Relaxed structures from a DFT study of AlCl3 adsorbed on Al-terminated θ-CuAl2(001) precovered with 2.2 dmap per nm²

They can include metastable forms and reference structures, such as a clean host or a free molecule. Learned potentials proposed many of the starting structures, and made any amorphous part.

A slab (Al81C20Cl3Cu30H48N4O4), relaxed in rev-vdW-DF2 with the first 60 atoms held:
190
Lattice="13.5152 0 0 0 13.5152 0 0 0 27.5" pbc="T T F"
Al 2.275 0.068 6
Al 5.474 0.428 6
Al 13.447 2.275 6
Al 3.131 2.635 6
Al 7.681 2.771 6
Al 10.88 3.131 6
Al 5.338 4.978 6
Al 8.537 5.338 6
Al 13.087 5.474 6
Al 2.771 5.834 6
Al 10.744 7.681 6
Al 0.428 8.041 6
Al 4.978 8.177 6
Al 8.177 8.537 6
Al 2.635 10.384 6
Al 5.834 10.744 6
Al 10.384 10.88 6
Al 0.068 11.24 6
Al 8.041 13.087 6
Al 11.24 13.447 6
Cu 0 0 7.218
Cu 9.461 1.352 7.218
Cu 5.406 2.703 7.218
Cu 1.352 4.055 7.218
Cu 10.812 5.406 7.218
Cu 6.758 6.758 7.218
Cu 2.703 8.109 7.218
Cu 12.164 9.461 7.218
Cu 8.109 10.812 7.218
Cu 4.055 12.164 7.218
Al 3.987 0.924 8.435
Al 7.186 1.284 8.435
Al 11.736 1.419 8.435
Al 1.419 1.779 8.435
Al 9.393 3.627 8.435
Al 12.591 3.987 8.435
Al 3.627 4.122 8.435
Al 6.826 4.482 8.435
Al 1.284 6.33 8.435
Al 4.482 6.69 8.435
Al 9.033 6.826 8.435
Al 12.232 7.186 8.435
Al 6.69 9.033 8.435
Al 9.889 9.393 8.435
Al 0.924 9.529 8.435
Al 4.122 9.889 8.435
Al 12.096 11.736 8.435
Al 1.779 12.096 8.435
Al 6.33 12.232 8.435
Al 9.529 12.591 8.435
Cu 0 0 9.653
Cu 9.461 1.352 9.653
Cu 5.406 2.703 9.653
Cu 1.352 4.055 9.653
Cu 10.812 5.406 9.653
Cu 6.758 6.758 9.653
Cu 2.703 8.109 9.653
Cu 12.164 9.461 9.653
Cu 8.109 10.812 9.653
Cu 4.055 12.164 9.653
Al 8.513 5.269 10.722
Al 5.792 10.703 10.744
Al 10.415 10.946 10.694
Al 5.515 0.43 10.786
Al 13.461 2.252 10.81
Al 3.095 2.577 10.752
Al 7.679 2.706 10.826
Al 10.931 3.098 10.77
Al 5.31 4.986 10.774
Al 13.126 5.488 10.79
Al 2.739 5.839 10.817
Al 10.702 7.729 10.789
Al 0.457 8.024 10.778
Al 4.954 8.185 10.798
Al 8.194 8.567 10.834
Al 2.608 10.404 10.754
Al 8.057 13.107 10.831
Al 11.259 13.444 10.791
Al 2.248 0.023 10.852
Al 0.062 11.25 10.852
Cu 1.354 4.092 12.147
Cu 10.875 5.45 12.117
Cu 6.803 6.83 12.125
Cu 12.237 9.474 12.129
Cu 8.108 10.829 12.124
Cu 9.452 1.338 12.164
Cu 5.503 2.652 12.158
Cu 2.683 8.029 12.154
Cu 4.036 12.213 12.151
Cu 0.014 13.433 12.178
Al 12.457 7.16 12.842
Al 6.362 12.371 12.865
Al 3.84 1.032 12.961
Al 9.406 3.709 12.956
Al 12.555 3.814 12.995
Al 3.703 4.095 12.952
Al 6.902 4.545 13.011
Al 4.546 6.607 13.03
Al 9.091 6.891 12.954
Al 6.454 9.16 12.973
Al 10.02 9.605 13.033
Al 1.067 9.708 12.95
Al 9.805 12.498 12.973
Al 11.739 1.339 13.115
Al 1.347 1.809 13.13
Al 3.964 9.951 13.136
Al 1.849 12.192 13.419
Al 7.415 1.742 13.519
Al 1.788 6.118 13.537
Al 12.292 11.626 13.479
O 6.818 0.041 14.24
O 0.075 6.684 14.243
O 9.54 8.234 14.285
H 8.044 9.302 15.238
O 12.656 11.385 15.199
H 7.798 6.815 15.284
H 11.154 6.862 15.434
H 0.433 0.379 15.537
C 8.878 8.63 15.525
H 11.724 5.183 15.604
H 6.286 11.226 15.563
H 3.927 12.669 15.64
H 2.943 0.644 15.741
N 7.624 2.11 15.711
H 6.287 3.728 15.742
H 8.659 3.951 15.741
N 2.139 5.961 15.733
C 13.294 6.678 15.655
H 8.033 11.586 15.67
N 1.851 12.347 15.693
C 6.764 13.331 15.661
H 5.495 2.151 15.831
H 9.702 2.504 15.781
H 2.634 3.907 15.844
H 4.024 5.022 15.767
H 3.685 7.388 15.76
H 2.057 8.083 15.823
H 10.345 10.194 15.802
H 11.501 0.265 15.91
C 11.879 6.218 15.95
H 5.833 8.254 15.856
H 1.149 10.367 15.94
H 2.929 10.552 15.922
H 5.754 0.093 16.012
H 8.801 0.4 15.993
H 0.502 4.696 16.031
H 13.428 7.711 16.03
C 7.037 11.888 16.027
C 8.304 7.34 16.118
C 3.039 13.124 16.101
C 6.363 2.725 16.183
C 8.764 2.939 16.156
C 3.024 4.874 16.197
H 6.219 5.875 16.247
C 2.682 7.259 16.191
C 0.631 13.042 16.212
C 7.791 0.749 16.269
C 0.785 5.732 16.285
C 1.984 10.994 16.277
C 12.893 12.162 16.335
C 9.883 9.377 16.382
H 9.112 6.699 16.499
H 10.689 8.709 16.721
C 11.702 13.05 16.712
H 10.805 12.426 16.845
C 6.21 8.436 16.878
H 6.619 9.447 16.942
H 11.686 6.272 17.033
H 6.993 11.763 17.122
C 6.627 6.086 17.25
N 7.268 7.441 17.222
H 13.057 11.464 17.185
H 3.144 13.119 17.204
H 0.861 13.448 17.217
H 6.35 2.789 17.288
H 8.794 2.984 17.262
H 3.079 4.873 17.302
H 2.735 7.289 17.296
H 9.404 9.816 17.267
H 7.709 0.765 17.373
H 0.789 5.838 17.387
H 2.001 11.053 17.382
H 7.387 5.337 17.507
H 11.889 0.081 17.65
H 5.392 8.34 17.606
H 5.831 6.067 18.001
Al 7.918 7.803 19.111
Cl 9.747 6.708 19.216
Cl 8.059 9.915 19.405
Cl 6.374 7.032 20.372

A slab (Al81C20Cl3Cu30H48N4O4), relaxed in rev-vdW-DF2 with the first 60 atoms held:
190
Lattice="13.5152 0 0 0 13.5152 0 0 0 27.5" pbc="T T F"
Al 2.275 0.068 6
Al 5.474 0.428 6
Al 13.447 2.275 6
Al 3.131 2.635 6
Al 7.681 2.771 6
Al 10.88 3.131 6
Al 5.338 4.978 6
Al 8.537 5.338 6
Al 13.087 5.474 6
Al 2.771 5.834 6
Al 10.744 7.681 6
Al 0.428 8.041 6
Al 4.978 8.177 6
Al 8.177 8.537 6
Al 2.635 10.384 6
Al 5.834 10.744 6
Al 10.384 10.88 6
Al 0.068 11.24 6
Al 8.041 13.087 6
Al 11.24 13.447 6
Cu 0 0 7.218
Cu 9.461 1.352 7.218
Cu 5.406 2.703 7.218
Cu 1.352 4.055 7.218
Cu 10.812 5.406 7.218
Cu 6.758 6.758 7.218
Cu 2.703 8.109 7.218
Cu 12.164 9.461 7.218
Cu 8.109 10.812 7.218
Cu 4.055 12.164 7.218
Al 3.987 0.924 8.435
Al 7.186 1.284 8.435
Al 11.736 1.419 8.435
Al 1.419 1.779 8.435
Al 9.393 3.627 8.435
Al 12.591 3.987 8.435
Al 3.627 4.122 8.435
Al 6.826 4.482 8.435
Al 1.284 6.33 8.435
Al 4.482 6.69 8.435
Al 9.033 6.826 8.435
Al 12.232 7.186 8.435
Al 6.69 9.033 8.435
Al 9.889 9.393 8.435
Al 0.924 9.529 8.435
Al 4.122 9.889 8.435
Al 12.096 11.736 8.435
Al 1.779 12.096 8.435
Al 6.33 12.232 8.435
Al 9.529 12.591 8.435
Cu 0 0 9.653
Cu 9.461 1.352 9.653
Cu 5.406 2.703 9.653
Cu 1.352 4.055 9.653
Cu 10.812 5.406 9.653
Cu 6.758 6.758 9.653
Cu 2.703 8.109 9.653
Cu 12.164 9.461 9.653
Cu 8.109 10.812 9.653
Cu 4.055 12.164 9.653
Al 8.512 5.259 10.716
Al 5.791 10.7 10.741
Al 10.408 10.942 10.717
Al 5.501 0.434 10.792
Al 13.451 2.268 10.795
Al 3.097 2.581 10.756
Al 7.674 2.699 10.838
Al 10.918 3.104 10.775
Al 5.296 4.99 10.769
Al 13.124 5.494 10.778
Al 2.73 5.855 10.825
Al 10.692 7.711 10.79
Al 0.465 8.037 10.803
Al 4.95 8.193 10.79
Al 8.183 8.556 10.843
Al 2.643 10.391 10.778
Al 0.124 11.227 10.759
Al 8.035 13.109 10.818
Al 11.252 13.457 10.813
Al 2.255 0.024 10.869
Cu 1.353 4.116 12.149
Cu 10.867 5.442 12.115
Cu 6.788 6.825 12.116
Cu 12.23 9.422 12.119
Cu 8.096 10.81 12.132
Cu 0.044 13.474 12.15
Cu 9.438 1.337 12.178
Cu 5.497 2.662 12.162
Cu 2.67 8.074 12.166
Cu 4.016 12.219 12.15
Al 12.465 7.125 12.847
Al 6.338 12.344 12.861
Al 3.846 1.042 12.979
Al 9.404 3.703 12.981
Al 12.556 3.83 12.989
Al 3.698 4.11 12.962
Al 6.906 4.545 12.999
Al 4.538 6.626 13.014
Al 9.051 6.805 12.995
Al 6.424 9.147 12.982
Al 9.977 9.506 13.005
Al 1.049 9.826 12.989
Al 12.131 11.688 13.037
Al 9.668 12.527 13.035
Al 11.746 1.368 13.116
Al 1.357 1.84 13.119
Al 3.951 9.985 13.18
Al 7.391 1.726 13.542
Al 1.822 6.144 13.555
Al 1.873 12.341 13.587
O 6.804 0.008 14.218
O 0.097 6.679 14.246
O 9.506 8.164 14.28
H 7.859 9.039 15.198
O 1.895 12.479 15.355
H 7.922 6.525 15.515
H 11.202 6.91 15.471
C 8.789 8.511 15.5
H 5.904 11.29 15.561
C 6.524 13.37 15.627
N 7.529 2.102 15.721
H 6.384 3.873 15.741
H 11.772 5.234 15.689
N 2.198 6.071 15.736
C 13.343 6.732 15.66
H 3.708 7.547 15.708
H 12.684 13.012 15.686
H 5.494 0.207 15.807
H 3.41 1.095 15.844
H 9.642 2.294 15.823
H 5.417 2.383 15.794
H 8.736 3.838 15.78
H 4.111 5.18 15.794
H 2.064 8.201 15.767
H 9.857 10.377 15.784
H 2.744 4.034 15.905
H 7.651 11.537 15.865
H 0.962 0.699 16.015
C 11.935 6.281 15.993
H 13.478 7.783 15.987
H 13.012 11.289 16.031
H 0.593 4.776 16.101
C 2.712 7.399 16.148
C 6.643 11.925 16.077
H 8.54 0.32 16.179
C 8.744 2.816 16.184
C 6.335 2.858 16.165
C 3.114 5.02 16.226
C 8.421 7.222 16.237
C 7.533 0.744 16.324
C 0.857 5.826 16.311
H 6.122 8.563 16.338
C 9.647 9.445 16.336
C 12.537 12.207 16.416
C 1.679 13.437 16.355
H 9.348 6.732 16.572
H 5.74 6.832 16.555
H 10.608 8.968 16.588
H 11.461 12.047 16.562
C 2.977 0.633 16.745
Cl 12.499 2.31 17.006
C 6.202 7.722 17.043
H 11.765 6.365 17.079
H 6.455 11.853 17.161
H 3.698 13.423 17.159
H 8.766 2.848 17.288
H 6.309 2.917 17.269
H 3.171 5.051 17.331
H 2.777 7.459 17.251
H 9.12 9.694 17.27
H 7.34 0.806 17.411
H 0.871 5.967 17.409
N 7.589 7.47 17.408
H 2.792 1.421 17.494
H 1.567 11.713 17.598
C 1.135 12.729 17.611
N 13.149 12.585 17.724
H 5.62 7.97 17.943
H 7.278 5.417 17.952
H 13.3 10.551 18.314
Al 12.29 0.737 18.436
C 7.671 6.375 18.364
H 1.461 13.235 18.531
Cl 10.234 0.181 18.698
H 8.716 6.216 18.666
C 12.878 11.49 18.704
H 11.796 11.381 18.842
H 7.085 6.623 19.261
H 13.348 11.736 19.665
Cl 13.312 1.123 20.269

A slab (Al81C20Cl3Cu30H48N4O4), relaxed in rev-vdW-DF2 with the first 60 atoms held:
190
Lattice="13.5152 0 0 0 13.5152 0 0 0 27.5" pbc="T T F"
Al 2.275 0.068 6
Al 5.474 0.428 6
Al 13.447 2.275 6
Al 3.131 2.635 6
Al 7.681 2.771 6
Al 10.88 3.131 6
Al 5.338 4.978 6
Al 8.537 5.338 6
Al 13.087 5.474 6
Al 2.771 5.834 6
Al 10.744 7.681 6
Al 0.428 8.041 6
Al 4.978 8.177 6
Al 8.177 8.537 6
Al 2.635 10.384 6
Al 5.834 10.744 6
Al 10.384 10.88 6
Al 0.068 11.24 6
Al 8.041 13.087 6
Al 11.24 13.447 6
Cu 0 0 7.218
Cu 9.461 1.352 7.218
Cu 5.406 2.703 7.218
Cu 1.352 4.055 7.218
Cu 10.812 5.406 7.218
Cu 6.758 6.758 7.218
Cu 2.703 8.109 7.218
Cu 12.164 9.461 7.218
Cu 8.109 10.812 7.218
Cu 4.055 12.164 7.218
Al 3.987 0.924 8.435
Al 7.186 1.284 8.435
Al 11.736 1.419 8.435
Al 1.419 1.779 8.435
Al 9.393 3.627 8.435
Al 12.591 3.987 8.435
Al 3.627 4.122 8.435
Al 6.826 4.482 8.435
Al 1.284 6.33 8.435
Al 4.482 6.69 8.435
Al 9.033 6.826 8.435
Al 12.232 7.186 8.435
Al 6.69 9.033 8.435
Al 9.889 9.393 8.435
Al 0.924 9.529 8.435
Al 4.122 9.889 8.435
Al 12.096 11.736 8.435
Al 1.779 12.096 8.435
Al 6.33 12.232 8.435
Al 9.529 12.591 8.435
Cu 0 0 9.653
Cu 9.461 1.352 9.653
Cu 5.406 2.703 9.653
Cu 1.352 4.055 9.653
Cu 10.812 5.406 9.653
Cu 6.758 6.758 9.653
Cu 2.703 8.109 9.653
Cu 12.164 9.461 9.653
Cu 8.109 10.812 9.653
Cu 4.055 12.164 9.653
Al 2.309 0.167 10.697
Al 7.718 2.853 10.729
Al 0.379 7.96 10.703
Al 5 8.211 10.744
Al 5.827 10.69 10.7
Al 11.205 13.37 10.707
Al 5.554 0.399 10.798
Al 13.427 2.319 10.812
Al 10.904 3.121 10.821
Al 5.291 4.984 10.787
Al 2.763 5.81 10.822
Al 10.681 7.685 10.757
Al 8.166 8.519 10.845
Al 2.609 10.378 10.828
Al 10.357 10.853 10.827
Al 0.088 11.227 10.811
Al 3.153 2.749 10.859
Al 8.562 5.409 10.868
Al 13.055 5.395 10.859
Al 8.08 13.049 10.884
Cu 6.738 6.77 12.133
Cu 2.708 8.134 12.101
Cu 12.149 9.521 12.097
Cu 4.058 12.129 12.079
Cu 0.026 13.51 12.091
Cu 9.471 1.294 12.158
Cu 5.376 2.72 12.162
Cu 10.817 5.373 12.175
Cu 8.145 10.772 12.171
Cu 1.353 4.096 12.27
Al 11.779 1.459 12.875
Al 4.429 6.601 12.864
Al 11.93 11.852 12.948
Al 1.799 12.088 12.927
Al 3.92 0.869 12.957
Al 7.189 1.29 12.973
Al 1.501 1.739 12.975
Al 9.309 3.6 13.037
Al 6.892 4.46 12.993
Al 1.126 6.473 12.968
Al 9.853 9.144 12.997
Al 0.848 9.387 13.043
Al 4.325 9.816 12.97
Al 6.281 12.049 12.985
Al 12.128 7.292 13.059
Al 6.776 8.973 13.282
Al 9.481 12.562 13.313
Al 8.943 6.571 13.398
Al 12.668 4.42 13.522
Al 3.555 3.698 13.586
O 1.396 10.756 14.234
O 6.689 13.416 14.234
O 12.278 2.625 14.255
O 3.937 5.476 14.267
H 5.585 2.043 15.358
H 12.68 0.208 15.497
H 6.061 3.743 15.546
H 4.171 7.913 15.493
H 0.009 11.622 15.499
N 9.185 12.528 15.528
H 0.685 1.104 15.55
H 9.059 1.14 15.613
C 4.312 5.75 15.641
C 0.972 11.08 15.585
H 7.556 11.219 15.558
H 2.231 12.835 15.583
C 12.435 2.363 15.663
H 10.546 4.115 15.667
N 12.571 4.801 15.685
H 5.414 5.757 15.71
H 10.777 5.87 15.7
H 9.752 10.487 15.695
H 11.103 11.651 15.713
C 6.758 13.213 15.665
H 10.676 0.439 15.807
N 3.983 3.316 15.813
Cl 6.916 8.687 15.793
H 5.209 11.708 15.81
H 3.247 1.345 15.873
C 5.411 2.953 15.943
H 0.697 3.547 15.879
H 0.832 5.929 15.871
H 12.845 6.888 15.885
Al 8.518 7.032 15.893
H 13.434 9.212 15.899
H 4.612 13.378 15.858
C 13.179 1.074 15.96
H 2.674 7.11 16.039
C 7.824 12.192 15.997
C 9.622 0.313 16.068
H 7.005 0.673 16.119
H 11.428 2.314 16.113
C 11.155 4.921 16.095
C 3.773 7.091 16.106
C 10.077 11.471 16.06
C 13.166 3.566 16.224
C 13.309 5.955 16.231
H 1.687 9.169 16.204
C 2.025 11.962 16.225
C 5.421 12.72 16.193
C 0.775 9.771 16.355
H 2.958 11.393 16.351
C 3.192 2.263 16.472
H 2.143 2.565 16.534
C 3.735 4.617 16.47
H 2.643 4.747 16.548
H 13.23 0.913 17.05
H 5.667 2.791 17.007
H 4.082 7.274 17.148
Cl 10.079 8.067 17.083
H 7.847 12.059 17.098
H 9.513 0.337 17.17
H 11.061 4.925 17.196
H 10.04 11.468 17.164
H 1.697 12.309 17.215
H 13.141 3.565 17.331
Cl 7.666 5.541 17.288
H 13.286 5.926 17.335
H 5.423 12.683 17.293
H 3.571 2.073 17.494
H 4.163 4.631 17.49
H 12.823 11.643 17.632
N 0.606 9.983 17.787
H 11.979 10.067 17.79
C 12.867 10.653 18.11
H 13.408 8.033 18.331
H 1.678 8.247 18.287
C 0.726 8.74 18.535
H 12.806 10.803 19.199
H 0.723 8.96 19.613

A slab (Al81C20Cl3Cu30H48N4O4), relaxed in rev-vdW-DF2 with the first 60 atoms held:
190
Lattice="13.5152 0 0 0 13.5152 0 0 0 27.5" pbc="T T F"
Al 2.275 0.068 6
Al 5.474 0.428 6
Al 13.447 2.275 6
Al 3.131 2.635 6
Al 7.681 2.771 6
Al 10.88 3.131 6
Al 5.338 4.978 6
Al 8.537 5.338 6
Al 13.087 5.474 6
Al 2.771 5.834 6
Al 10.744 7.681 6
Al 0.428 8.041 6
Al 4.978 8.177 6
Al 8.177 8.537 6
Al 2.635 10.384 6
Al 5.834 10.744 6
Al 10.384 10.88 6
Al 0.068 11.24 6
Al 8.041 13.087 6
Al 11.24 13.447 6
Cu 0 0 7.218
Cu 9.461 1.352 7.218
Cu 5.406 2.703 7.218
Cu 1.352 4.055 7.218
Cu 10.812 5.406 7.218
Cu 6.758 6.758 7.218
Cu 2.703 8.109 7.218
Cu 12.164 9.461 7.218
Cu 8.109 10.812 7.218
Cu 4.055 12.164 7.218
Al 3.987 0.924 8.435
Al 7.186 1.284 8.435
Al 11.736 1.419 8.435
Al 1.419 1.779 8.435
Al 9.393 3.627 8.435
Al 12.591 3.987 8.435
Al 3.627 4.122 8.435
Al 6.826 4.482 8.435
Al 1.284 6.33 8.435
Al 4.482 6.69 8.435
Al 9.033 6.826 8.435
Al 12.232 7.186 8.435
Al 6.69 9.033 8.435
Al 9.889 9.393 8.435
Al 0.924 9.529 8.435
Al 4.122 9.889 8.435
Al 12.096 11.736 8.435
Al 1.779 12.096 8.435
Al 6.33 12.232 8.435
Al 9.529 12.591 8.435
Cu 0 0 9.653
Cu 9.461 1.352 9.653
Cu 5.406 2.703 9.653
Cu 1.352 4.055 9.653
Cu 10.812 5.406 9.653
Cu 6.758 6.758 9.653
Cu 2.703 8.109 9.653
Cu 12.164 9.461 9.653
Cu 8.109 10.812 9.653
Cu 4.055 12.164 9.653
Al 8.514 5.27 10.723
Al 5.791 10.704 10.745
Al 10.415 10.947 10.693
Al 5.514 0.43 10.784
Al 13.461 2.252 10.811
Al 3.095 2.575 10.75
Al 7.68 2.707 10.825
Al 10.932 3.099 10.771
Al 5.31 4.988 10.773
Al 13.126 5.487 10.791
Al 2.739 5.839 10.817
Al 10.703 7.73 10.789
Al 0.457 8.024 10.776
Al 4.953 8.185 10.798
Al 8.194 8.568 10.835
Al 2.608 10.403 10.754
Al 8.057 13.108 10.83
Al 11.26 13.444 10.791
Al 2.248 0.022 10.854
Al 0.062 11.249 10.852
Cu 1.355 4.089 12.147
Cu 10.876 5.454 12.12
Cu 6.804 6.832 12.126
Cu 12.236 9.474 12.128
Cu 8.106 10.832 12.124
Cu 9.454 1.34 12.163
Cu 5.505 2.653 12.157
Cu 2.682 8.026 12.153
Cu 4.038 12.212 12.152
Cu 0.014 13.432 12.179
Al 12.461 7.161 12.843
Al 3.707 4.097 12.946
Al 1.065 9.704 12.949
Al 6.364 12.379 12.864
Al 3.84 1.032 12.963
Al 9.409 3.711 12.956
Al 12.556 3.817 12.999
Al 6.905 4.546 13.008
Al 4.546 6.609 13.032
Al 9.091 6.898 12.956
Al 6.45 9.162 12.971
Al 10.02 9.612 13.034
Al 9.801 12.5 12.974
Al 11.741 1.341 13.113
Al 1.347 1.807 13.132
Al 3.959 9.949 13.137
Al 1.847 12.185 13.417
Al 7.421 1.75 13.519
Al 1.79 6.11 13.537
Al 12.29 11.627 13.478
O 6.824 0.051 14.237
O 0.083 6.691 14.242
O 9.535 8.246 14.287
H 8.022 9.315 15.212
O 12.649 11.387 15.199
H 7.775 6.837 15.28
H 11.175 6.951 15.446
H 0.446 0.373 15.54
C 8.857 8.65 15.515
H 11.693 5.255 15.613
H 6.205 11.265 15.567
H 3.928 12.627 15.64
H 2.959 0.612 15.742
N 7.63 2.122 15.714
H 6.33 3.768 15.735
H 8.7 3.943 15.741
N 2.134 5.918 15.733
C 13.309 6.699 15.655
H 7.957 11.585 15.715
N 1.848 12.327 15.692
C 6.731 13.36 15.658
H 5.503 2.209 15.832
H 9.716 2.477 15.782
H 2.565 3.848 15.808
H 3.99 4.92 15.757
H 3.727 7.289 15.78
H 10.313 10.224 15.794
H 11.512 0.278 15.904
H 2.124 8.04 15.854
H 5.819 8.316 15.862
H 1.129 10.352 15.934
H 2.91 10.522 15.917
H 5.719 0.151 15.982
H 8.772 0.391 16.017
H 0.462 4.698 16.025
C 11.882 6.285 15.958
H 13.478 7.73 16.027
C 6.959 11.914 16.044
C 8.282 7.364 16.113
C 3.045 13.091 16.102
C 6.383 2.766 16.182
C 8.786 2.929 16.157
C 2.983 4.795 16.18
H 6.172 5.928 16.233
C 2.72 7.189 16.209
C 0.636 13.032 16.213
C 7.766 0.76 16.278
C 0.774 5.725 16.283
C 1.969 10.971 16.273
C 12.89 12.163 16.335
C 9.846 9.413 16.378
H 9.09 6.722 16.495
H 10.648 8.754 16.742
C 11.706 13.062 16.707
H 10.804 12.448 16.841
C 6.204 8.485 16.883
H 11.695 6.345 17.042
H 6.632 9.488 16.951
H 6.884 11.8 17.138
C 6.586 6.126 17.236
N 7.247 7.471 17.218
H 9.35 9.863 17.248
H 13.046 11.465 17.186
H 3.15 13.083 17.204
H 0.87 13.435 17.219
H 6.37 2.836 17.286
H 8.818 2.976 17.263
H 3.034 4.773 17.286
H 2.774 7.202 17.315
H 7.669 0.782 17.381
H 0.78 5.827 17.386
H 1.986 11.027 17.378
H 7.335 5.363 17.485
H 11.897 0.095 17.645
H 5.388 8.4 17.615
H 5.792 6.113 17.99
Al 7.905 7.812 19.11
Cl 9.726 6.704 19.201
Cl 8.06 9.92 19.424
Cl 6.361 7.037 20.367

A slab (Al81C20Cl3Cu30H48N4O4), relaxed in rev-vdW-DF2 with the first 60 atoms held:
190
Lattice="13.5152 0 0 0 13.5152 0 0 0 32.5" pbc="T T F"
Al 2.275 0.068 6
Al 5.474 0.428 6
Al 13.447 2.275 6
Al 3.131 2.635 6
Al 7.681 2.771 6
Al 10.88 3.131 6
Al 5.338 4.978 6
Al 8.537 5.338 6
Al 13.087 5.474 6
Al 2.771 5.834 6
Al 10.744 7.681 6
Al 0.428 8.041 6
Al 4.978 8.177 6
Al 8.177 8.537 6
Al 2.635 10.384 6
Al 5.834 10.744 6
Al 10.384 10.88 6
Al 0.068 11.24 6
Al 8.041 13.087 6
Al 11.24 13.447 6
Cu 0 0 7.218
Cu 9.461 1.352 7.218
Cu 5.406 2.703 7.218
Cu 1.352 4.055 7.218
Cu 10.812 5.406 7.218
Cu 6.758 6.758 7.218
Cu 2.703 8.109 7.218
Cu 12.164 9.461 7.218
Cu 8.109 10.812 7.218
Cu 4.055 12.164 7.218
Al 3.987 0.924 8.435
Al 7.186 1.284 8.435
Al 11.736 1.419 8.435
Al 1.419 1.779 8.435
Al 9.393 3.627 8.435
Al 12.591 3.987 8.435
Al 3.627 4.122 8.435
Al 6.826 4.482 8.435
Al 1.284 6.33 8.435
Al 4.482 6.69 8.435
Al 9.033 6.826 8.435
Al 12.232 7.186 8.435
Al 6.69 9.033 8.435
Al 9.889 9.393 8.435
Al 0.924 9.529 8.435
Al 4.122 9.889 8.435
Al 12.096 11.736 8.435
Al 1.779 12.096 8.435
Al 6.33 12.232 8.435
Al 9.529 12.591 8.435
Cu 0 0 9.653
Cu 9.461 1.352 9.653
Cu 5.406 2.703 9.653
Cu 1.352 4.055 9.653
Cu 10.812 5.406 9.653
Cu 6.758 6.758 9.653
Cu 2.703 8.109 9.653
Cu 12.164 9.461 9.653
Cu 8.109 10.812 9.653
Cu 4.055 12.164 9.653
Al 8.515 5.273 10.722
Al 5.795 10.705 10.748
Al 10.413 10.939 10.702
Al 5.515 0.431 10.789
Al 13.459 2.255 10.809
Al 3.095 2.582 10.754
Al 7.679 2.712 10.823
Al 10.929 3.1 10.774
Al 5.306 4.986 10.77
Al 13.125 5.487 10.788
Al 2.739 5.841 10.815
Al 10.699 7.726 10.796
Al 0.457 8.026 10.776
Al 4.959 8.192 10.793
Al 8.194 8.566 10.841
Al 2.605 10.407 10.752
Al 8.056 13.106 10.834
Al 11.257 13.44 10.79
Al 2.247 0.027 10.851
Al 0.057 11.25 10.855
Cu 1.354 4.101 12.149
Cu 10.876 5.45 12.121
Cu 6.804 6.831 12.119
Cu 2.691 8.04 12.144
Cu 12.229 9.47 12.135
Cu 8.107 10.826 12.129
Cu 4.035 12.22 12.15
Cu 9.447 1.339 12.166
Cu 5.501 2.656 12.158
Cu 0.012 13.435 12.179
Al 12.469 7.153 12.84
Al 1.066 9.709 12.948
Al 6.36 12.367 12.871
Al 3.836 1.038 12.961
Al 9.398 3.711 12.954
Al 12.557 3.818 13.002
Al 3.702 4.1 12.96
Al 6.898 4.548 13.01
Al 4.554 6.611 13.014
Al 9.078 6.862 12.978
Al 6.456 9.153 12.99
Al 10.007 9.586 13.046
Al 9.802 12.498 12.976
Al 11.737 1.343 13.11
Al 1.344 1.816 13.13
Al 3.971 9.959 13.13
Al 1.846 12.193 13.416
Al 7.406 1.741 13.52
Al 1.818 6.136 13.532
Al 12.287 11.623 13.485
O 6.807 0.039 14.247
O 0.101 6.687 14.237
O 9.531 8.204 14.279
H 7.921 9.099 15.242
O 12.655 11.387 15.206
H 0.428 0.387 15.525
H 7.903 6.575 15.485
H 11.215 6.94 15.463
C 8.837 8.533 15.518
H 6.229 11.228 15.597
H 3.923 12.673 15.642
H 2.943 0.652 15.728
N 7.631 2.114 15.717
H 11.774 5.264 15.691
N 2.203 6.063 15.727
C 13.354 6.751 15.651
H 3.726 7.524 15.692
H 2.084 8.184 15.737
H 7.977 11.57 15.687
N 1.846 12.357 15.691
C 6.738 13.339 15.669
H 5.505 2.239 15.835
H 9.719 2.47 15.75
H 6.362 3.792 15.81
H 8.698 3.937 15.754
H 4.11 5.164 15.785
H 10.024 10.327 15.839
H 11.493 0.266 15.895
H 2.741 4.025 15.892
H 1.144 10.38 15.943
H 2.924 10.563 15.93
H 5.729 0.122 16.01
H 8.78 0.386 16
C 11.944 6.311 15.991
H 13.495 7.801 15.976
C 6.988 11.891 16.046
C 8.795 2.916 16.148
H 0.585 4.79 16.086
C 2.728 7.387 16.13
C 3.035 13.135 16.096
C 6.394 2.766 16.207
C 3.112 5.008 16.217
C 8.431 7.234 16.219
C 0.627 13.054 16.206
C 7.775 0.749 16.274
C 0.861 5.836 16.302
H 6.125 8.519 16.312
C 1.979 11.006 16.28
C 12.891 12.172 16.336
C 9.736 9.409 16.376
H 9.344 6.707 16.534
H 5.747 6.805 16.637
H 10.663 8.877 16.642
C 11.699 13.062 16.706
H 10.804 12.439 16.851
H 11.773 6.413 17.076
C 6.222 7.72 17.063
H 6.945 11.77 17.141
H 2.787 7.459 17.233
H 13.055 11.482 17.192
H 3.137 13.137 17.199
H 0.857 13.468 17.208
H 6.384 2.794 17.313
H 8.844 2.947 17.254
H 3.17 5.04 17.322
H 9.208 9.68 17.302
H 7.692 0.771 17.378
H 0.876 5.981 17.4
N 7.617 7.487 17.404
H 1.992 11.069 17.385
H 11.89 0.107 17.637
H 7.32 5.45 18.016
H 5.661 8.018 17.962
C 7.732 6.42 18.385
H 8.787 6.269 18.655
H 7.182 6.693 19.298
Cl 12.579 9.662 21.138
Cl 10.05 7.224 21.977
Al 11.491 8.616 22.598
Cl 11.919 8.871 24.63
